- antifluorite potassium chloroplatinate: PBEsol a 9.712 Å [experiment: a = 9.755 Å (K2PtCl6 type, X-ray diffraction)]
- SnGe₂Si₇ [Cm], Fᵢ⁰, 30-atom simulation cell: PBE largest displacement of a host atom 0.074 Å
- 3R-MoSe2 [R3m], sheet, 3 layers: PBE+D3(BJ) (remark: doubtful) valence band maximum below the vacuum level 4.99 eV
- Zn3S2Se [Imm2], (100) surface, 9.6 Å film: HSE06@PBE calculated electronic band gap 3.36 eV